K8Sr4Hg4BiSb3As4 [Pm] was studied in r²SCAN+rVV10, where its cohesive energy (E_coh) equals 2.45 eV/atom.